DFT results

r2SCAN+D3(BJ) run on CaH2O2 (P-3m1), sheet, 2 layers finished: out-of-plane distance between the outermost atoms = 9.003 angstrom, mean layer spacing = 4.782 angstrom
DFT (PBE) run on SnMgTiTe4, neutral Sn antisite on the Mg site in a sheet, 28-atom cell finished: out-of-plane distance between the outermost atoms = 11.23 angstrom, average outward displacement of the defect's nearest neighbors = 0.157 angstrom, largest host-atom relaxation distance = 0.163 angstrom